Calculated properties

(MeO)2Si(CMe3)2 reacting at 200 °C / our DFT code (PBE-D3) / transition state energy ETS on the oxide surface 0.85 eV / ΔE of reaction on oxide -0.34 eV / base-10 logarithm of the selectivity for oxide 3.79
SiH2Cl2, 150 °C / B3LYP-D3(BJ) / transition state energy ETS on the oxide surface 0.45 eV / ΔE of reaction on oxide -0.41 eV
BCl₃ at a process temperature of 120 °C / PySCF (B3LYP, small basis) / transition state energy ETS on the oxide surface 0.41 eV / ΔE of reaction on oxide -0.56 eV / base-10 logarithm of the selectivity for oxide -3.48 / log10 of the saturation exposure for the hole, in Pa·s 3.54
SnEt2(NMe2)2, 200 °C / PySCF (B3LYP, small basis) / transition state energy ETS on the oxide surface -0.47 eV / ΔE of reaction on oxide -0.75 eV / base-10 logarithm of the selectivity for oxide 10.2 / log10 of the saturation exposure for the hole, in Pa·s 1.52
SiMe3(NHtBu), 150 °C / B3LYP-D3(BJ) / transition state energy ETS on the oxide surface 0.42 eV / ΔE of reaction on oxide -0.84 eV
methyl(trifluoromethyl)boron chloride (200 °C) / B3LYP-D3(BJ) / transition state energy ETS on the oxide surface 0.09 eV / ΔE of reaction on oxide -0.64 eV